DFT results

monoclinic W2MoSiGe5 (No. 5) was studied in LAK (remark: doubtful: it includes the strain energy of another functional's geometry), where its E_f equals 0.2 eV atom⁻¹.